compound & symmetry & case & functional & remark & result \\
\hline
alpha-Al$_{2}$O$_{3}$ & R$\bar{3}$c, rhombohedral & Zn$_{Al}$ center, charge 0, spin 1/2, about C1 symmetry, nucleus: O with 4 Al at 1.86 to 1.99 Å, 2.65 Å from the atom with the most spin & HSE06 & - & principal component of A(¹⁷O) with the smallest absolute value 2.21 MHz; intermediate-magnitude principal value of the ¹⁷O hyperfine tensor 2.24 MHz; oxygen-17 hyperfine interaction tensor eigenvalue farthest from zero -19.5 MHz; core-polarization contribution to the ¹⁷O isotropic hyperfine coupling constant 5.96 MHz \\
bare W(110) & - & reaction Hf(NEtMe)4 → C12H31HfN4* + H* (by C-H scission; Hf(NEtMe)4 = tetrakis(ethylmethylamido)hafnium) at a full inhibitor layer of 3-hexyne (bound by hexyne → C6H9* + ½ H2; 3.4 per nm²), less one molecule per cell,, 1.48 nm² cell & r2SCAN+rVV10 & not checked against measurements & transition-state energy relative to the separated reactants -0.28 eV; barrier height measured from the adsorbed state 0.72 eV; ΔE$_{TS}$ = E$_{TS}$(with inhibitor) − E$_{TS}$(without inhibitor), best site on each surface 3.13 eV; reaction energy to the adsorbed products, relative to the separated reactants -1.55 eV \\
non-crystalline Ta$_{2}$O$_{5}$ with 4.7 surface OH groups per square nanometer & - & tetrakis(dimethylamido)hafnium adsorbed on a full inhibitor layer of aniline (bound by aniline + OH* → C6H6N* + H2O; 3.9 per nm²), less one molecule per cell,, 10 Pa gas pressure, 1.27 nm² cell & transition-state theory on rev-vdW-DF2//r2SCAN+rVV10 & not checked against measurements; one patch of a glass that a learned potential made; the slab has a lower form; with estimated vibrations & log₁₀ of the equilibrium fractional surface coverage of the undissociated molecule at 250 °C, reactions excluded -9.7 \\
clean Cu(111) & - & reaction Hf(NMe2)4 → C8H23HfN4* + H* (by C-H scission; Hf(NMe2)4 = tetrakis(dimethylamido)hafnium) at a full inhibitor layer of 1,3-dimethylimidazol-2-ylidene (bound by IMe → C5H7N2* + ½ H2; 3.4 per nm²), less one molecule per cell,, simulation cell cross-section 1.48 nm² & r2SCAN+rVV10 & not checked against measurements; from a constrained structure, not a true saddle; its electronic state is in doubt; the inhibitors move aside, over an unknown barrier & transition-state energy relative to the separated reactants 0.42 eV; barrier height measured from the adsorbed state 1.50 eV \\
4H-SiC & P63mc & P on Si's site next to interstitial H, 4H polytype, charge +1, spin 1/2, on the hexagonal site of Si, about C3v symmetry, nucleus: H with 1 C at 1.09 Å and 1 P at 1.75 Å, part of the defect, 1.75 Å from the atom with the most spin & r2SCAN on HSE06 geometries & this charge is never the stable one & isotropic hyperfine constant a of the ¹H nucleus -12.0 MHz; ¹H anisotropic hyperfine constant b (A∥ = a + 2b) 13.7 MHz; spin-up minus spin-down electron count in the atom's Voronoi cell 0.039 electrons \\
amorphous 5:1:6 indium-gallium-zinc oxide & - & O atom (neighbours Ga at 1.86 Å (which has 4 O), Zn at 1.99 Å (4 O), Zn at 2.05 Å (4 O), Zn at 2.14 Å (4 O)), no defects, quench #3, broadening = 1 eV, energy calibrated to expt. ZnO peak & LAK with a full core hole on r2SCAN geometries & not checked against measurements; a learned potential made the glass & O K-edge XAS cross section at the maximum of the sole peak 1.54 Mb \\
the Σ3 (111)[1-10] symmetric tilt grain boundary in CsCl-type NiAl & - & - & LAK + Landauer transport & the same calculation in r2SCAN missed its lab check on pure metals' clean boundaries & RA product 0.718 fΩ m²; 1 − T̄ (T̄ = mean electron transmission probability) 43.6 %; Landauer conductance per unit cross-sectional area 0.6073 ×10¹⁵ S/m² \\
atomic B on the Al(111) surface & - & 2.0 B atoms/nm², most stable site & rev-vdW-DF2 & a whole plane shifted sideways, so it may depend on the slab's size & lowest of the three B normal-mode frequencies in a rigid host 313 cm-1; middle of the three vibrational frequencies of B (host atoms fixed) 611 cm-1; B vibrational frequency (highest of three modes, frozen lattice) 690 cm-1 \\
layered hexagonal (held flat) AlN with Zn on 12.5% of the cation sites and Mo on 4.17% of the cation sites & - & stress-free, one quasi-random Al40Zn6Mo2N48 cell & PBEsol & not checked against measurements; a structure has almost no gap, so the k-mesh may be too coarse & energy relative to the wurtzite phase 157.2 meV per formula unit \\
scission of surface-bound CHOH into surface-bound CH and OH on the Al termination of θ-CuAl$_{2}$(001) & - & - & RPBE//rev-vdW-DF2 & - & forward barrier E$_{a}$,fwd, referenced to the adsorbed reactant 0.33 eV \\
SiH$_{2}$F$_{2}$/MoSi$_{2}$(10$\bar{1}$1) (hexagonal phase, Si termination) & - & - & rev-vdW-DF2 & this method missed its lab check & adsorption energy ΔE$_{ads}$ (exothermic negative) -0.25 eV; ΔE$_{form}$ with HF, SiH$_{4}$ and H$_{2}$ gases as the energy reference -2.72 eV \\
the reaction CN* → C* + N* on Ni/Si-terminated NiSi(111) & - & - & harmonic transition-state theory on RPBE//rev-vdW-DF2 & - & log10(k$_{1}$/s⁻¹), forward step, T = 200 °C -7.4; log10(k$_{1}$/s⁻¹), forward step, T = 300 °C -4.2; log10(k$_{1}$/s⁻¹), forward step, T = 400 °C -1.9 \\
polar orthorhombic (Pca21) Hf$_{0.5}$Zr$_{0.5}$O$_{2}$ with La on 6.25% of the cation sites and compensating vacancies on 1.56% of the O sites & - & ε = +1% (biaxial), (001) film, Hf$_{15}$Zr$_{15}$La$_{2}$O$_{63}$ SQS supercell, uniform P reversal, spacer and polar layers trading places & HSE06 on r2SCAN+rVV10 geometries & - & theoretical E$_{g}$ (at the transition state) 4.9 eV \\
Ta & Im-3m & free-standing 0.47 nm thick (110) film, 2 atomic layers & RPBE on rescaled r2SCAN geometries & not checked against measurements & energy per atom relative to the bulk crystal at 0 K 1.105 eV per atom; (E − E$_{bulk}$)/A at 0 K (A the nominal surface area) 2.25 J/m² \\
amorphous SiO2 with 4.1 OH per nm² & - & reaction O-H* + Si(nBu)(OH)3 → O-Si(nBu)(OH)2* + H2O (Si(nBu)(OH)3 = butyltrihydroxysilane), 1.45 nm² cell & HSE06-D3(BJ)//r2SCAN+rVV10 & r2SCAN+rVV10 missed its lab check on barriers; one patch of a glass that a learned potential made; the slab has a lower form & barrier height measured from the adsorbed state 1.32 eV; transition-state energy relative to the separated reactants -0.15 eV \\
transfer of an hfac ligand from adsorbed Zn(C$_{2}$H$_{5}$)(hfac) to the Rh(111) surface to leave adsorbed Zn(C$_{2}$H$_{5}$) & - & hfac: hexafluoroacetylacetonate & harmonic transition-state theory on RPBE//rev-vdW-DF2 & the reactant is unbound in this method, so this means little & log10(k$_{1}$/s⁻¹), forward step, T = 200 °C 12.7; log10(k$_{1}$/s⁻¹), forward step, T = 300 °C 12.8; log10(k$_{1}$/s⁻¹), forward step, T = 400 °C 12.8 \\
an adlayer of SiF on Si-terminated C49-TiSi2(021) (axes a < c < b) & - & 1.36 nm² cell & r2SCAN+rVV10//rev-vdW-DF2 & not checked against measurements & integral formation energy per adsorbate at 0.7 nm⁻² coverage, vs. HF(g), SiH$_{4}$(g) and H$_{2}$(g) -1.87 eV; integral formation energy per adsorbate at 2.2 nm⁻² coverage, vs. HF(g), SiH$_{4}$(g) and H$_{2}$(g) -1.79 eV; integral formation energy per adsorbate at 3.7 nm⁻² coverage, vs. HF(g), SiH$_{4}$(g) and H$_{2}$(g) -1.62 eV; integral formation energy per adsorbate at 11.1 nm⁻² coverage, vs. HF(g), SiH$_{4}$(g) and H$_{2}$(g) -1.31 eV \\
tausonite (SrTiO$_{3}$) & - & N$_{i}$ center & G₀W₀@r2SCAN + r2SCAN relaxation energies & a lower state may be missing; the host's gap is unsure; not converged with the cell's size; not checked against measurements & transition level ε(+3/+2) measured from the VBM 0.85 eV; transition level ε(0/-1) measured from the VBM 2.16 eV \\
AlN (wurtzite), Gd content 16.7% of cation sites & - & zero stress, single Al$_{40}$Gd$_{8}$N$_{48}$ SQS, monodomain state & PBEsol & not checked against measurements & piezoelectric stress coefficient e$_{33}$ 1.70 C m⁻²; piezoelectric stress coefficient e$_{31}$ -0.72 C m⁻²; piezoelectric stress coefficient e$_{15}$ -0.42 C m⁻²; clamped-film piezoelectric coefficient e$_{31}$,f -1.43 C m⁻² \\
the gas-phase dissociative electron attachment e⁻ + ScCl3(OMe2) → ScCl2(OMe2) + Cl⁻ & - & - & B2GP-PLYP-D3(BJ)//ωB97X-D3(BJ) & not checked against measurements & minimum energy thermochemically required for the reaction at 0 K 1.81 eV \\
cleavage of the GaCl$_{2}$–OH bond in gas-phase GaCl$_{2}$(OH) & - & - & ωB97M-V//ωB97X-D3(BJ) & not checked against measurements & energy required to break the bond at T = 0 K 4.19 eV \\
zinc-blende BP & F-43m & Mg on B's site, charge -1 & HSE06 & - & nearest-neighbor Mg–P distance (4 P atoms) 2.25 Å; radial force constant k$_{r}$ between Mg and each of its 4 nearest P neighbours 12.9 eV/Å² \\
freestanding ZrO$_{2}$ membrane with (101) faces and 4 cation layers, derived from the polar oIII polymorph (Pca2_1) & - & [001] polar axis, 1×2 in-plane supercell, 1 extra O²⁻ on the positive surface and 1 missing from the negative surface per 74 Å² & HSE06 on r2SCAN+rVV10 geometries & not checked against measurements; it may have no barrier to the lower form; only metastable; the k-mesh can miss a band edge & electron affinity from the bulk CBM at the positive polar surface 2.04 eV; E$_{vac}$ − E$_{CBM}$(bulk) at the negative polar face 2.10 eV \\
amorphous indium-zinc oxide (1:1 In:Zn) & - & O atom (neighbours In at 2.05 Å (which has 5 O), In at 2.09 Å (5 O), In at 2.17 Å (6 O); 2.53 Å from the defect) at an O vacancy holding one H (charge +1; as H on metal; the missing O was bonded to 4 In; nearest metals In at 2.1 Å, In at 2.2 Å, In at 2.2 Å, In at 2.4 Å and Zn at 3.5 Å) & LAK ΔSCF on r2SCAN geometries & not checked against measurements; a learned potential made the glass; without the cell's charged background, about 0.2 eV higher per unit of positive charge & O 1s XPS binding energy shift vs. the mean over O atoms in the defect-free film -0.01 eV \\
Ti_Hf in the TiN(001)/a-HfO$_{2}$/TiN(001) stack with 5.2 excess O per nm² & - & amorphous HfO$_{2}$ region, 9.6 Å away from the last atomic plane of the electrode at interface 2, bonded to 7×O, 8.6×10¹³ cm⁻² & LAK & one site in one model & defect charge state in electronic equilibrium with the electrode 0.00 e; Bader electrons gained by the electrode from the defect -0.04; titanium Bader charge 2.34 e \\
Ru & P6$_{3}$/mmc, hexagonal & isolated 0.7 nm thick (10$\bar{1}$0) slab, [1$\bar{2}$10] transport at 300 K, ordered oxygen adlayer of 8.7 atoms per nm² on top of a slab of 6 atomic layers, each face cut at a plane of ruthenium 0.78 Å above the next plane & r2SCAN & not checked against measurements; magnetic here, unlike the bulk, perhaps spuriously; functionals differ widely on its moments & Sharvin conductance per width G$_{Sh}$/W at a Fermi-level offset of -0.2 eV 11.5 G₀/nm; Sharvin conductance per width G$_{Sh}$/W at a Fermi-level offset of -0.1 eV 12.1 G₀/nm; Sharvin conductance per width G$_{Sh}$/W at a Fermi-level offset of +0.1 eV 12.8 G₀/nm; Sharvin conductance per width G$_{Sh}$/W at a Fermi-level offset of +0.2 eV 13.0 G₀/nm \\
isolated Li⁰–Kr⁰ atom pair & - & lowest-energy state found, separate α and β spatial orbitals & scalar-relativistic r2SCAN & - & difference between the numbers of majority- and minority-spin electrons at 0.1 Å 1; difference between the numbers of majority- and minority-spin electrons at 0.125 Å 1; difference between the numbers of majority- and minority-spin electrons at 0.15 Å 1; difference between the numbers of majority- and minority-spin electrons at 0.2 Å 1; difference between the numbers of majority- and minority-spin electrons at 0.25 Å 1; difference between the numbers of majority- and minority-spin electrons at 0.3 Å 1 \\
gaseous W(CO)(N2) & - & name: carbonyl(dinitrogen)tungsten & r2SCAN-D4//ωB97X-D3(BJ) & the singlet is spin-contaminated, so the true gap may differ much; a ground state's spin is unsure & relative electronic energy of the singlet (quintet = 0) 0.40 eV \\
adsorbed HF on fluorinated bixbyite-phase In$_{2}$O$_{3}$(111) with a bridging F density of 3.4 nm⁻² & - & molecular adsorption, coverage 0.56 nm⁻² & RPA+rSE@PBEsol//r2SCAN+rVV10 & not checked against measurements; partly dissociated, with a bond stretched by over 18%; at best metastable, as a reacted form is lower in r2SCAN+rVV10; a bond of the surface opens & adsorbate binding energy E$_{b}$ (more negative = stronger binding) -0.97 eV \\
the reaction CH2CH(C)O* → CH2CHO* + C* on Mo(321) & - & - & optB88-vdW//rev-vdW-DF2 & the same calculation in rev-vdW-DF2 missed its lab check & forward barrier E$_{a}$,fwd, referenced to the adsorbed reactant 0.58 eV \\
Ti$_{5}$Al$_{2}$C$_{3}$ & R$\bar{3}$m, rhombohedral & r2SCAN-relaxed structure & r2SCAN + Boltzmann transport with a constant relaxation time & this method missed its lab check on Hall coefficients for a constant mean free path; so anisotropic that a polycrystal's value can lie far from the mean & 295 K ordinary Hall coeff. (low field, B along a, − for electrons, + for holes) -5.00 ×10⁻¹⁰ m³/C; ordinary weak-field Hall coefficient at 295 K with the field along the c axis (negative for electron-like carriers) 1.88 ×10⁻¹⁰ m³/C; directional mean of the ordinary Hall coefficient for ω$_{cτ}$ ≪ 1 at 295 K (R$_{H}$ < 0 for electrons) -2.70 ×10⁻¹⁰ m³/C \\
gas-phase reaction MoOF$_{4}$ + SiH$_{3}$N(CH$_{3}$)$_{2}$ → MoO(N(CH$_{3}$)$_{2}$)F$_{3}$ + SiH$_{3}$F & - & - & ωB97M-V//ωB97X-D3(BJ) (ωB97X-V for some structures) & not checked against measurements & singlet TS enthalpy relative to isolated reactants (T = 298 K) -26.5 kJ/mol \\